Computed values

[r²SCAN with half a core hole] amorphous oxide with a metal composition of In:Ga:Zn = 2:2:1, O atom (of a hydroxyl; neighbours Ga at 1.89 Å (which has 4 O), In at 2.17 Å (6 O); H at 0.994 Å; 0.99 Å from the defect) at interstitial H (charge +1; as a hydroxyl; nearest metals Ga at 2.4 Å, In at 2.5 Å, Ga at 2.7 Å, Ga at 2.8 Å and In at 3.2 Å), 1 eV line broadening, absolute energy scale set by the measured peak of ZnO (remark: such values missed their lab check; a learned potential made the glass): onset of the O K-edge absorption (where the cross-section reaches 0.25 Mb) = 533.31 eV, centroid of the O K-edge absorption (over 528 to 548 eV) = 540.34 eV, peak energy of the O K-edge absorption (1st of 2 peaks) = 534.1 eV, peak energy of the O K-edge absorption (2nd of 2 peaks) = 540.1 eV
[r²SCAN with a full core hole] amorphous oxide with a metal composition of In:Ga:Zn = 4:2:3, O atom (neighbours In at 2.16 Å (which has 5 O), In at 2.17 Å (6 O), In at 2.20 Å (6 O), In at 2.26 Å (6 O)), undefected host, quenched structure no. 2, broadening width 1 eV, energies corrected to reproduce the experimental peak in ZnO (remark: such values missed their lab check; a learned potential made the glass): onset of the O K-edge absorption (where the cross-section reaches 0.25 Mb) = 531.54 eV, centroid of the O K-edge absorption (over 528 to 548 eV) = 538.38 eV, peak energy of the O K-edge absorption (1st of 2 peaks) = 533.4 eV, peak energy of the O K-edge absorption (2nd of 2 peaks) = 538.7 eV
[LAK with a full core hole on r²SCAN geometries] non-crystalline In-Ga oxide of metal composition In:Ga = 1:1, O atom (neighbours Ga at 1.93 Å (which has 5 O), In at 2.02 Å (5 O), In at 2.13 Å (6 O)), undefected host, quenched structure no. 3, broadening width 1 eV, energies corrected to reproduce the experimental peak in ZnO (remark: such values missed their lab check; a learned potential made the glass): onset of the O K-edge absorption (where the cross-section reaches 0.25 Mb) = 531.35 eV, centroid of the O K-edge absorption (over 528 to 548 eV) = 538.52 eV, peak energy of the O K-edge absorption (1st of 4 peaks) = 533.0 eV, peak energy of the O K-edge absorption (2nd of 4 peaks) = 535.5 eV, peak energy of the O K-edge absorption (3rd of 4 peaks) = 539.6 eV, peak energy of the O K-edge absorption (4th of 4 peaks) = 543.7 eV
[LAK with a full core hole on r²SCAN geometries] amorphous oxide with a metal composition of In:Ga:Zn = 1:3:2, O atom (neighbours Ga at 1.84 Å (which has 4 O), Ga at 1.86 Å (4 O), In at 2.16 Å (6 O)), undefected host, quenched structure no. 4, broadening width 1 eV, energies corrected to reproduce the experimental peak in ZnO (remark: such values missed their lab check; a learned potential made the glass): onset of the O K-edge absorption (where the cross-section reaches 0.25 Mb) = 532.14 eV, centroid of the O K-edge absorption (over 528 to 548 eV) = 539.00 eV, peak energy of the O K-edge absorption (1st of 4 peaks) = 533.8 eV, peak energy of the O K-edge absorption (2nd of 4 peaks) = 538.8 eV, peak energy of the O K-edge absorption (3rd of 4 peaks) = 542.2 eV, peak energy of the O K-edge absorption (4th of 4 peaks) = 547.0 eV
[LAK with a full core hole on r²SCAN geometries] non-crystalline In-Ga oxide of metal composition In:Ga = 3:1, O atom (neighbours Ga at 1.91 Å (which has 4 O), In at 2.18 Å (5 O), In at 2.29 Å (6 O), In at 2.36 Å (6 O); 3.76 Å from the defect) at an O vacancy (charge +2; the missing O was bonded to 2 In and 2 Ga; nearest metals In at 2.2 Å, Ga at 2.4 Å, In at 2.5 Å, Ga at 2.6 Å and Ga at 3.4 Å), 1 eV line broadening, absolute energy scale set by the measured peak of ZnO (remark: such values missed their lab check; a learned potential made the glass; includes a lasting rearrangement of the glass): onset of the O K-edge absorption (where the cross-section reaches 0.25 Mb) = 532.04 eV, centroid of the O K-edge absorption (over 528 to 548 eV) = 538.11 eV, peak energy of the O K-edge absorption (1st of 3 peaks) = 534.1 eV, peak energy of the O K-edge absorption (2nd of 3 peaks) = 536.9 eV, peak energy of the O K-edge absorption (3rd of 3 peaks) = 540.5 eV
[LAK with a full core hole on r²SCAN geometries] amorphous In-Ga-Zn oxide (In:Ga:Zn = 1:3:6), random O atom, defect-free (remark: such values missed their lab check; a learned potential made the glass): onset of the O K-edge absorption (where the cross-section reaches 0.25 Mb, with 1 eV broadening, calibrated to ZnO's measured peak, mean over the 5 sites where it's bonded to 1 Ga and 3 Zn) = 532.45 eV, onset of the O K-edge absorption (where the cross-section reaches 0.25 Mb, with 1 eV broadening, calibrated to ZnO's measured peak, mean over the 6 sites where it's bonded to 1 In, 1 Ga and 2 Zn) = 532.04 eV, onset of the O K-edge absorption (where the cross-section reaches 0.25 Mb, with 1 eV broadening, calibrated to ZnO's measured peak, mean over the 3 sites where it's bonded to 1 In and 3 Zn) = 531.96 eV, centroid of the O K-edge absorption (over 528 to 548 eV, with 1 eV broadening, calibrated to ZnO's measured peak, mean over 32 sites) = 538.55 eV, centroid of the O K-edge absorption (over 528 to 548 eV, with 1 eV broadening, calibrated to ZnO's measured peak, lowest of 32 sites) = 538.06 eV, centroid of the O K-edge absorption (over 528 to 548 eV, with 1 eV broadening, calibrated to ZnO's measured peak, highest of 32 sites) = 538.81 eV
[LAK with a full core hole on r²SCAN geometries] InGaZnO4 (amorphous), O atom (neighbours Ga at 1.83 Å (which has 4 O), Zn at 2.02 Å (5 O), In at 2.06 Å (5 O)), undefected host, quenched structure no. 5, broadening width 1 eV, energies corrected to reproduce the experimental peak in ZnO (remark: such values missed their lab check; a learned potential made the glass): onset of the O K-edge absorption (where the cross-section reaches 0.25 Mb) = 531.53 eV, centroid of the O K-edge absorption (over 528 to 548 eV) = 538.36 eV, peak energy of the O K-edge absorption (1st of 3 peaks) = 533.3 eV, peak energy of the O K-edge absorption (2nd of 3 peaks) = 535.3 eV, peak energy of the O K-edge absorption (3rd of 3 peaks) = 538.0 eV
[r²SCAN with half a core hole] amorphous oxide with a metal composition of In:Ga:Zn = 2:1:2, O atom (neighbours Ga at 1.85 Å (which has 4 O), Ga at 1.93 Å (5 O), In at 2.23 Å (5 O); 2.57 Å from the defect) at an O vacancy (charge 0; the missing O was bonded to 1 In, 1 Ga and 1 Zn; nearest metals Zn at 1.7 Å, In at 1.8 Å, Ga at 2.4 Å, Zn at 2.9 Å and In at 3.2 Å), 1 eV line broadening, absolute energy scale set by the measured peak of ZnO (remark: such values missed their lab check; a learned potential made the glass): onset of the O K-edge absorption (where the cross-section reaches 0.25 Mb) = 531.86 eV, centroid of the O K-edge absorption (over 528 to 548 eV) = 539.00 eV, peak energy of the O K-edge absorption (1st of 4 peaks) = 534.5 eV, peak energy of the O K-edge absorption (2nd of 4 peaks) = 538.2 eV, peak energy of the O K-edge absorption (3rd of 4 peaks) = 541.3 eV, peak energy of the O K-edge absorption (4th of 4 peaks) = 543.5 eV
[r²SCAN with half a core hole] amorphous Ga2O3, O atom (neighbours Ga at 1.82 Å (which has 4 O), Ga at 1.89 Å (4 O), Ga at 2.11 Å (5 O); 2.31 Å from the defect) at an O vacancy (charge +2; the missing O was bonded to 4 Ga; nearest metals Ga at 2.1 Å, Ga at 2.2 Å, Ga at 2.3 Å, Ga at 2.4 Å and Ga at 3.3 Å), 1 eV broadening, energy scale calibrated to ZnO's measured peak (remark: such values missed their lab check; a learned potential made the glass): onset of the O K-edge absorption (where the cross-section reaches 0.25 Mb) = 532.54 eV, centroid of the O K-edge absorption (over 528 to 548 eV) = 538.92 eV, peak energy of the O K-edge absorption (1st of 2 peaks) = 534.9 eV, peak energy of the O K-edge absorption (2nd of 2 peaks) = 538.4 eV
[r²SCAN with half a core hole] amorphous oxide with a metal composition of In:Ga:Zn = 1:1:4, O atom (neighbours Ga at 1.85 Å (which has 4 O), Zn at 1.90 Å (4 O), Zn at 1.97 Å (4 O)), undefected host, quenched structure no. 2, broadening width 1 eV, energies corrected to reproduce the experimental peak in ZnO (remark: such values missed their lab check; a learned potential made the glass): onset of the O K-edge absorption (where the cross-section reaches 0.25 Mb) = 532.22 eV, centroid of the O K-edge absorption (over 528 to 548 eV) = 538.72 eV, peak energy of the O K-edge absorption (1st of 2 peaks) = 534.6 eV, peak energy of the O K-edge absorption (2nd of 2 peaks) = 543.2 eV
[LAK with a full core hole on r²SCAN geometries] In2O3 (amorphous), O atom (neighbours In at 2.14 Å (which has 5 O), In at 2.14 Å (5 O), In at 2.15 Å (5 O), In at 2.23 Å (5 O)), undefected host, quenched structure no. 4, broadening width 1 eV, energies corrected to reproduce the experimental peak in ZnO (remark: such values missed their lab check; a learned potential made the glass): onset of the O K-edge absorption (where the cross-section reaches 0.25 Mb) = 531.47 eV, centroid of the O K-edge absorption (over 528 to 548 eV) = 538.55 eV, peak energy of the O K-edge absorption (1st of 2 peaks) = 533.2 eV, peak energy of the O K-edge absorption (2nd of 2 peaks) = 538.8 eV
[LAK with a full core hole on r²SCAN geometries] amorphous oxide with a metal composition of In:Ga:Zn = 10:1:1, O atom (neighbours In at 2.15 Å (which has 6 O), In at 2.22 Å (6 O), In at 2.26 Å (6 O), In at 2.34 Å (5 O); 3.87 Å from the defect) at an O vacancy (charge +2; the missing O was bonded to 3 In and 1 Zn; nearest metals In at 2.5 Å, In at 2.5 Å, In at 2.6 Å, Zn at 2.7 Å and In at 3.3 Å), 1 eV line broadening, absolute energy scale set by the measured peak of ZnO (remark: such values missed their lab check; a learned potential made the glass): onset of the O K-edge absorption (where the cross-section reaches 0.25 Mb) = 531.57 eV, centroid of the O K-edge absorption (over 528 to 548 eV) = 537.86 eV, peak energy of the O K-edge absorption (1st of 3 peaks) = 533.3 eV, peak energy of the O K-edge absorption (2nd of 3 peaks) = 537.9 eV, peak energy of the O K-edge absorption (3rd of 3 peaks) = 546.2 eV
[r²SCAN with a full core hole] amorphous oxide with a metal composition of In:Ga:Zn = 1:2:1, O atom (neighbours Ga at 1.86 Å (which has 5 O), Zn at 1.91 Å (4 O), In at 2.06 Å (5 O); 2.53 Å from the defect) at an O vacancy (charge +2; the missing O was bonded to 1 In and 2 Ga; nearest metals In at 1.8 Å, Ga at 1.9 Å, Ga at 2.2 Å, Ga at 3.5 Å and Zn at 3.7 Å), 1 eV line broadening, absolute energy scale set by the measured peak of ZnO (remark: such values missed their lab check; a learned potential made the glass; includes a lasting rearrangement of the glass): onset of the O K-edge absorption (where the cross-section reaches 0.25 Mb) = 531.54 eV, centroid of the O K-edge absorption (over 528 to 548 eV) = 538.94 eV, peak energy of the O K-edge absorption (1st of 5 peaks) = 534.6 eV, peak energy of the O K-edge absorption (2nd of 5 peaks) = 537.0 eV, peak energy of the O K-edge absorption (3rd of 5 peaks) = 538.4 eV, peak energy of the O K-edge absorption (4th of 5 peaks) = 541.3 eV
[LAK with a full core hole on r²SCAN geometries] amorphous In-Ga-Zn oxide (In:Ga:Zn = 2:1:1), O atom (neighbours Ga at 1.96 Å (which has 5 O), In at 2.03 Å (5 O), In at 2.18 Å (5 O), In at 2.35 Å (6 O)), defect-free, quenched sample 1, 1 eV broadening, energy scale calibrated to ZnO's measured peak (remark: such values missed their lab check; a learned potential made the glass): onset of the O K-edge absorption (where the cross-section reaches 0.25 Mb) = 531.72 eV, centroid of the O K-edge absorption (over 528 to 548 eV) = 538.54 eV, peak energy of the O K-edge absorption (1st of 5 peaks) = 532.9 eV, peak energy of the O K-edge absorption (2nd of 5 peaks) = 534.8 eV, peak energy of the O K-edge absorption (3rd of 5 peaks) = 537.1 eV, peak energy of the O K-edge absorption (4th of 5 peaks) = 538.8 eV
[LAK with a full core hole on r²SCAN geometries] amorphous oxide with a metal composition of In:Ga:Zn = 5:1:6, O atom (neighbours Zn at 1.91 Å (which has 4 O), In at 2.15 Å (5 O), In at 2.35 Å (6 O), In at 2.43 Å (6 O); 2.79 Å from the defect) at an O vacancy (charge +2; the missing O was bonded to 2 In and 2 Zn; nearest metals Zn at 1.9 Å, In at 2.2 Å, In at 2.3 Å, Zn at 2.6 Å and Ga at 3.2 Å), 1 eV line broadening, absolute energy scale set by the measured peak of ZnO (remark: such values missed their lab check; a learned potential made the glass): onset of the O K-edge absorption (where the cross-section reaches 0.25 Mb) = 531.05 eV, centroid of the O K-edge absorption (over 528 to 548 eV) = 538.15 eV, peak energy of the O K-edge absorption (1st of 3 peaks) = 533.3 eV, peak energy of the O K-edge absorption (2nd of 3 peaks) = 537.0 eV, peak energy of the O K-edge absorption (3rd of 3 peaks) = 542.9 eV
[LAK with a full core hole on r²SCAN geometries] amorphous In-Ga-Zn oxide (In:Ga:Zn = 3:1:2), O atom (neighbours Zn at 1.93 Å (which has 5 O), In at 2.10 Å (6 O), In at 2.16 Å (5 O), In at 2.21 Å (5 O)), defect-free, quenched sample 3, 1 eV broadening, energy scale calibrated to ZnO's measured peak (remark: such values missed their lab check; a learned potential made the glass): onset of the O K-edge absorption (where the cross-section reaches 0.25 Mb) = 531.77 eV, centroid of the O K-edge absorption (over 528 to 548 eV) = 538.70 eV, peak energy of the O K-edge absorption (1st of 4 peaks) = 533.2 eV, peak energy of the O K-edge absorption (2nd of 4 peaks) = 534.9 eV, peak energy of the O K-edge absorption (3rd of 4 peaks) = 539.5 eV, peak energy of the O K-edge absorption (4th of 4 peaks) = 544.4 eV
[r²SCAN with a full core hole] amorphous oxide with a metal composition of In:Ga:Zn = 1:1:2, O atom (neighbours Ga at 1.86 Å (which has 4 O), In at 2.08 Å (5 O), In at 2.09 Å (5 O)), undefected host, quenched structure no. 3, broadening width 1 eV, energies corrected to reproduce the experimental peak in ZnO (remark: such values missed their lab check; a learned potential made the glass): onset of the O K-edge absorption (where the cross-section reaches 0.25 Mb) = 532.33 eV, centroid of the O K-edge absorption (over 528 to 548 eV) = 538.19 eV, peak energy of the O K-edge absorption (1st of 2 peaks) = 533.9 eV, peak energy of the O K-edge absorption (2nd of 2 peaks) = 536.0 eV
[r²SCAN with half a core hole] non-crystalline In-Zn oxide of metal composition In:Zn = 1:3, O atom (of those within 4 Å) whose 1s level changes most at an O vacancy (charge 0) (remark: such values missed their lab check; a learned potential made the glass; most sites may ionize in a larger cell; some sites aren't minima in HSE06; some sites include a lasting rearrangement of the glass): onset of the O K-edge absorption (where the cross-section reaches 0.25 Mb, with 1 eV broadening, calibrated to ZnO's measured peak, mean over 16 sites) = 531.27 eV, onset of the O K-edge absorption (where the cross-section reaches 0.25 Mb, with 1 eV broadening, calibrated to ZnO's measured peak, lowest of 16 sites) = 530.61 eV, onset of the O K-edge absorption (where the cross-section reaches 0.25 Mb, with 1 eV broadening, calibrated to ZnO's measured peak, highest of 16 sites) = 532.31 eV, scatter (1σ) of the onset of the O K-edge absorption (over 16 sites) = 0.44 eV, onset of the O K-edge absorption (where the cross-section reaches 0.25 Mb, with 1 eV broadening, calibrated to ZnO's measured peak, mean over the 3 sites where it's bonded to 3 In and 1 Zn) = 530.96 eV, onset of the O K-edge absorption (where the cross-section reaches 0.25 Mb, with 1 eV broadening, calibrated to ZnO's measured peak, mean over the 8 sites where it's bonded to 1 In and 3 Zn) = 531.17 eV
[r²SCAN with half a core hole] amorphous oxide with a metal composition of In:Ga:Zn = 4:1:1, O atom (neighbours Ga at 1.83 Å (which has 4 O), In at 2.10 Å (5 O), In at 2.14 Å (5 O)), undefected host, quenched structure no. 2, broadening width 1 eV, energies corrected to reproduce the experimental peak in ZnO (remark: such values missed their lab check; a learned potential made the glass): onset of the O K-edge absorption (where the cross-section reaches 0.25 Mb) = 531.82 eV, centroid of the O K-edge absorption (over 528 to 548 eV) = 538.74 eV, peak energy of the O K-edge absorption (1st of 2 peaks) = 533.3 eV, peak energy of the O K-edge absorption (2nd of 2 peaks) = 537.9 eV
[LAK with a full core hole on r²SCAN geometries] amorphous oxide with a metal composition of In:Ga:Zn = 3:1:1, O atom (neighbours Zn at 1.91 Å (which has 4 O), Zn at 2.03 Å (5 O), In at 2.16 Å (6 O), Zn at 2.28 Å (5 O)), undefected host, quenched structure no. 1, broadening width 1 eV, energies corrected to reproduce the experimental peak in ZnO (remark: such values missed their lab check; a learned potential made the glass): onset of the O K-edge absorption (where the cross-section reaches 0.25 Mb) = 531.72 eV, centroid of the O K-edge absorption (over 528 to 548 eV) = 538.35 eV, peak energy of the O K-edge absorption (1st of 4 peaks) = 534.1 eV, peak energy of the O K-edge absorption (2nd of 4 peaks) = 537.7 eV, peak energy of the O K-edge absorption (3rd of 4 peaks) = 540.6 eV, peak energy of the O K-edge absorption (4th of 4 peaks) = 546.1 eV